Compound & Symmetry & System & Theory & Remark & Result \\
\hline
hydroxylated monoclinic ZrO2(-111), with 4.5 bridging OH per nm² & - & surface Zr atom (bonded to 6 O, and to C of the adsorbate; 1.6 Å below the adsorbate-free surface's top heavy atom) beside intact adsorbed Pt(MeCp)Me3, coverage 0.75 per nm² & PBEsol ΔSCF on r2SCAN+rVV10 geometries & its lab check passed, but had no case like this; less sure for a transition metal in a compound & core-level Zr 3d5/2 binding-energy shift (relative to the substrate's own line) -0.28 eV \\
rock salt GaN with Mg on 25% of the cation sites and W on 8.33% of the cation sites & - & stress-free, one quasi-random Ga32Mg12W4N48 cell & r2SCAN+rVV10 & this method missed its lab check & energy relative to the wurtzite phase 391.0 meV per formula unit \\
HI(ads) → H(ads) + I(ads) on NiSi2(111) (Si termination) with 6.9 I nm⁻² preadsorbed & - & surface cell area 1.15 nm² & harmonic transition-state theory on r2SCAN+rVV10//rev-vdW-DF2 & the same calculation in rev-vdW-DF2 missed its lab check on clean surfaces' barriers; any barrier to entering the layer is left out & log10 of the reaction probability per collision from the gas (300 °C, if the layer doesn't block it) -3.5 \\
bixbyite In2O3 & - & Mg_In-N_O, charge +1, spin 1/2, on the In site with 6 O at a mean 2.19 Å, about C1 symmetry, nucleus: Mg with 5 O at 2.02 to 2.12 Å and 1 N at 2.34 Å, part of the defect, 2.34 Å from the atom with the most spin & PBEsol on HSE06 geometries & the isotropic part lacks core polarization & isotropic ²⁵Mg hyperfine coupling a 2.61 MHz; axial ²⁵Mg hyperfine coupling b (A∥ = a + 2b) -0.24 MHz \\
first transition state in the aqueous cleavage of the Si-N bond of SiF2-NH in the ring SiF2NH(SiH2NH)3 (a cluster model of silicon nitride) by HF2⁻ & - & 3 further explicit waters, etchant at 1 mol/L, associative path; at this point: Si-F forms & B3LYP-D4/C-PCM & - & Si-N distance (bond to the leaving group) 1.701 Å; magnitude of the imaginary frequency 125 cm-1; Si-F distance (forming bond) 2.350 Å; angle between the forming bond and the bond to the leaving group 82 degrees \\
ferroelectric orthorhombic HfO2 & - & La_Hf-H_i, charge +1, spin 1/2, about C1 symmetry, nucleus: Hf with 7 O at 2.02 to 2.29 Å, 2.09 Å from the atom with the most spin & HSE06 & a lower, rearranged state exists; the electron may be partly the host's own & net spin on the atom (in its Voronoi cell) -0.011 electrons; net s spin on the atom (in its PAW sphere) -0.001 electrons; net d spin on the atom (in its PAW sphere) -0.011 electrons \\
Ti & #194 & He_i, a further low-energy defect structure, 4 Ti adjacent to the He atom, which lies 1.65 Å from the closest ideal Ti site & r2SCAN+rVV10 on rescaled r2SCAN geometries & not checked against measurements & relative energy (above r2SCAN's most stable site, which has He next to 3 Ti; without zero-point energy) 0.21 eV \\
W(CO)6 on the GaN(0001) surface with 3/4 ML NH2 and 1/4 ML NH3 on the top Ga atoms & - & undissociated, 0.95 molecules/nm² & r2SCAN+rVV10 & the slab has an unscreened polarization field & net Bader charge on the adsorbate -0.03 e; vacuum level shift on adsorption 0.03 eV \\
amorphous In-Ga-Zn-O (In:Ga:Zn = 3:2:1) & - & O atom (neighbours Ga at 1.93 Å (which has 4 O), Zn at 1.97 Å (4 O), Ga at 2.00 Å (4 O), In at 2.21 Å (5 O); 2.47 Å from the defect) at an O vacancy (charge +2; the missing O was bonded to 2 In, 1 Ga and 1 Zn; nearest metals Ga at 2.0 Å, In at 2.1 Å, Zn at 2.2 Å, In at 2.2 Å and In at 3.4 Å) & HSE06 ΔSCF on r2SCAN geometries & not checked against measurements; a learned potential made the glass; without the cell's charged background, about 0.2 eV higher per unit of positive charge & core-level O 1s binding-energy shift (relative to its element's mean in the defect-free film) 1.32 eV \\
reaction Mo(PhEt)2* → Mo(PhEt)* + PhEt* on Mo(110) precovered with 9.1 O per nm² & - & 1.75 nm² cell, PhEt: ethylbenzene & rev-vdW-DF2 & this method missed its lab check on clean surfaces' barriers; includes a transfer of charge that depends on the cell, and is probably overstated; the path may rise further; only an estimate, as no saddle converged & activation barrier from the adsorbed reactant 0.94 eV \\
protonolysis reaction Ga(C2H5)(NH2)2(g) + NH3(g) → Ga(NH2)3(g) + C2H6(g) & - & - & ωB97M-V//ωB97X-D3(BJ) & - & reaction enthalpy at 298 K -44.2 kJ/mol; Gibbs energy of reaction at 100 °C and 1 bar -45.9 kJ/mol; Gibbs energy of reaction at 200 °C and 1 bar -47.0 kJ/mol; Gibbs energy of reaction at 300 °C and 1 bar -48.2 kJ/mol; Gibbs energy of reaction at 400 °C and 1 bar -49.5 kJ/mol \\
slab model of the orthorhombic Pca21 Hf0.5Zr0.5O2 (010) surface (free-standing, 6 cation layers) & - & polar axis c, Hf and Zr in alternate planes, 2×1 cell, bare, doped with 1 Ge for Hf per 53 Å² cell, dopants in the outermost cation layer & one-shot HSE06 on r2SCAN+rVV10 orbitals and geometries & the same calculation in r2SCAN+rVV10 missed its lab check & segregation energy from the film's middle (negative if favorable) -0.763 eV per Ge \\
amorphous Al2O3 with 7.2 OH per nm² & - & C atom (in a molecule with no bond to the surface; bonded to O and W; one of 6 alike) of intact adsorbed W(CO)6, coverage 0.90 per nm² & r2SCAN ΔSCF on r2SCAN+rVV10 geometries & its lab check passed, but had no case like this; one small patch, and a learned potential made the glass; the surface is metastable, as it has a lower form; a bond of the surface opens & core-level C 1s binding energy (from the vacuum level of the adsorbate-free surface, calibrated to one measured line) 292.55 eV \\
H–Si(100)(2×1) with one Si–H bond per dimer atom & - & band of the C-C stretch of CH3 bonded to C (the highest in wavenumber of 3 such; 3 modes per cell) at the reacting site after the step Si-H* + Hf(NEt2)4 → Si-Hf(NEt2)3* + HNEt2, cell area 1.2 nm² & PBEsol & the product may have lower forms & mean length of the stretching bonds 1.519 Å \\
F on O's site in amorphous Ga-Zn oxide (Ga:Zn = 1:5) & - & at an O site originally bonded to Ga at 1.80 Å, Ga at 1.82 Å, Zn at 1.96 Å, Fermi level at the conduction band minimum, against ½F2 and ½O2 & DD-PBE0 & a learned potential made the glass; not checked against measurements; one site in one model; includes a lasting rearrangement of the glass & formation energy (charge +1) -0.34 eV \\
gaseous GaMe(iBu) & - & name: isobutyl(methyl)gallium & binary-encounter-Bethe (BEB) theory on G0W0 levels//ωB97X-D3(BJ) & not checked against measurements & total electron-impact ionization cross section at 50 eV 18.2 Å²; total electron-impact ionization cross section at 70 eV 19.0 Å²; total electron-impact ionization cross section at 100 eV 18.3 Å²; total electron-impact ionization cross section at 200 eV 14.5 Å²; total electron-impact ionization cross section at 500 eV 8.63 Å²; total electron-impact ionization cross section at 1000 eV 5.31 Å² \\
amorphous In-Zn-O with In:Zn = 1:2 & - & Zn atom (bonded to 4 O at 1.95 to 1.99 Å) (the lower in coupling of 2 such), defect-free, melt-quenched sample 7 & HSE06 on r2SCAN geometries & such values missed their lab check; a learned potential made the glass & quadrupole coupling C_Q of ⁶⁷Zn -10.6 MHz \\
a-SiO2 with 4.1 surface OH sites per nm² & - & band of the bend of OH bonded to Si (mixed with the Si-O stretch of OH bonded to Si; 3 modes per cell) at the reacting site after the step O-H* + O-HfBr3* → (O)2HfBr2* + HBr (earlier: HfBr4 binds at O-H and loses Br as HBr), cell area 1.5 nm² & rev-vdW-DF2 & such values missed their lab check in r2SCAN+rVV10; one small patch, and a learned potential made the glass; the product may have lower forms; less sure, as it couples to atoms that were held & harmonic wavenumber (intensity-weighted mean) 869 cm-1 \\
HCOO adsorbed on Ir(111) precovered with 7.8 Cl per nm² & - & 1.03 nm² cell & rev-vdW-DF2 & this method missed its lab check on clean surfaces; the search may have missed a lower arrangement of the layer & formation energy (against H2O(g), CH4(g) and H2(g)) 1.98 eV; change in adsorption energy from the clean surface (positive if weaker) 0.87 eV \\
MnCl2 (10-14) & - & reaction Mn(NMe2)* + Cl* + HNMe2(g) → Mn(NMe2)2* + HCl(g) at a top Mn atom (originally bonded to 5 Cl), 1.58 nm² surface cell & RPBE//r2SCAN+rVV10 & not checked against measurements & reaction energy of the ligand's uptake 1.49 eV \\
HfSiO4 & #141 & B_Si-H_i, charge +1, spin 1/2, about C1 symmetry, nucleus: H with 1 O at 0.98 Å and 1 Hf at 2.55 Å, part of the defect, 2.71 Å from the atom with the most spin & DD-PBE0 on HSE06 geometries & - & isotropic ¹H hyperfine coupling a 0.22 MHz; axial ¹H hyperfine coupling b (A∥ = a + 2b) 3.25 MHz; net spin on the atom (in its Voronoi cell) -0.001 electrons \\
the gas-phase ligand exchange Ti(CH3)2Cl2 + Al(CH3)3 → Ti(CH3)3Cl + Al(CH3)2Cl & - & - & ωB97X-D3(BJ) & - & Ti-C distance (new bond in the first product) 2.04 Å; Ti-C Mayer bond order (new bond in the first product) 1.13; Hirshfeld charge on the Ti in the first product 0.52 e; Al-Cl distance (new bond in the second product) 2.11 Å; Al-Cl Mayer bond order (new bond in the second product) 1.14; Hirshfeld charge on the Al in the second product 0.58 e \\
cubic diamond (C) & - & Ge_C-V_C, charge +1, spin 1/2, about C2h symmetry, nucleus: C with 3 C at 1.51 to 1.52 Å and 1 Ge at 2.04 Å, 2.76 Å from the atom with the most spin, mean of 4 alike & HSE06 & - & principal ¹³C hyperfine value (smallest in size) 16.4 MHz; principal ¹³C hyperfine value (middle in size) 16.7 MHz; principal ¹³C hyperfine value (largest in size) 43.2 MHz; core-polarization part of the isotropic ¹³C hyperfine coupling -9.86 MHz \\
Sn on B's site beside O on N's site in free-standing monolayer h-BN & - & - & HSE06 & - & most stable charge with Fermi level in mid gap 0.00 e; highest stable charge 0.00 e; lowest stable charge -1 e \\
protonolysis reaction SiHCl(OCH3)2(g) + CH3OH(g) → SiH(OCH3)3(g) + HCl(g) & - & - & ωB97X-D3(BJ) & - & activation entropy at 298 K and 1 bar (from separated reactants, singlet path) -183.5 J/(mol K); zero-point contribution to the activation enthalpy (from separated reactants, singlet path) 6.0 kJ/mol \\
SiHCl2 adsorbate on RuSi(110) in the CsCl structure, terminated by both Ru and Si, carrying 14.4 preadsorbed Si per nm² & - & surface cell area 0.97 nm² & r2SCAN+rVV10//rev-vdW-DF2 & the same calculation in rev-vdW-DF2 missed its lab check on clean surfaces & formation energy (against HCl(g), SiH4(g) and H2(g)) -2.18 eV; change in adsorption energy from the clean surface (positive if weaker) 1.10 eV \\
second intermediate for Si-N bond breaking in wet etching of silicon nitride by aqueous OH⁻ (cluster model Si(NH2)2(OH)-NHSiH3) & - & 4 further explicit waters, etchant at 1 mol/L, associative path; at this point: adduct & B3LYP-D4/C-PCM & - & Si-N distance (bond to the leaving group) 1.748 Å \\
aqueous reaction of HF with Si(NH2)2(OH)–NHSiH3 (a molecular model of silicon nitride) to cleave the Si–N linkage & - & no added explicit water, 1 mol L⁻¹ etchant, associative reaction path & ωB97M-V/C-PCM//B3LYP-D4 & this method missed its lab check & Gibbs energy of the reactant complex relative to the separated reactants (25 °C) -0.5 kJ/mol; Gibbs energy of the first transition state relative to the separated reactants (Si-F forms, 25 °C) 16.7 kJ/mol; Gibbs energy of the first intermediate relative to the separated reactants (adduct, 25 °C) -68.8 kJ/mol; Gibbs energy of the second transition state relative to the separated reactants (H transfer, 25 °C) 54.1 kJ/mol; Gibbs energy of the second intermediate relative to the separated reactants (adduct, 25 °C) 10.4 kJ/mol; Gibbs energy of the third transition state relative to the separated reactants (Si-N breaks, 25 °C) 16.5 kJ/mol \\
a Ga dangling bond (backed by three As) with Ge in place of the Ga near the interface of Al2O3 on In0.5Ga0.5As(110) & - & 0.8 Å into the In0.5Ga0.5As from interface 2, the lower (110) face of In0.5Ga0.5As against Al2O3 & TASK & one site in one model; one charge is only metastable; the same calculation in HSE06 missed its lab check & transition level above valence band of In0.5Ga0.5As (+2/+1) -0.23 eV \\
pristine (10-10) facet of β-phase Si3N4 & - & O atom (bonded to H and C, and to Si of the surface) of intact adsorbed MeOH, θ = 0.76 nm⁻² & r2SCAN ΔSCF on r2SCAN+rVV10 geometries & not checked against measurements & core-level O 1s binding-energy shift (relative to O bonded to H and C in gaseous MeOH) 3.13 eV; initial-state part of the O 1s shift (relative to O bonded to H and C in gaseous MeOH) 4.90 eV; final-state (screening) part of the O 1s shift (relative to O bonded to H and C in gaseous MeOH) -1.77 eV \\
single Pt adatom at a close-packed step of Al(100) & - & - & r2SCAN+rVV10 & this method missed its lab check on barriers & hopping barrier on the upper terrace 0.013 eV; hopping barrier along the step's foot 0.806 eV; barrier for descending the step by a hop, from its upper edge 1.968 eV; Ehrlich-Schwoebel barrier by a hop (descent saddle less terrace saddle) -0.165 eV; barrier for descending the step by exchange, from its upper edge 0.347 eV; Ehrlich-Schwoebel barrier by exchange (descent saddle less terrace saddle) -1.785 eV \\
the reaction NH3* + O* → NH2* + OH* on Rh(111) precovered with 11.9 O per nm² & - & 1.01 nm² cell & harmonic transition-state theory on optB88-vdW//rev-vdW-DF2 & the same calculation in rev-vdW-DF2 missed its lab check on clean surfaces' barriers & log10 of the forward rate constant in s⁻¹ (200 °C, per site at unit coverages) -4.7; log10 of the forward rate constant in s⁻¹ (300 °C, per site at unit coverages) -1.7; log10 of the forward rate constant in s⁻¹ (400 °C, per site at unit coverages) 0.5; log10 of the backward rate constant in s⁻¹ (300 °C, per site at unit coverages) 6.5 \\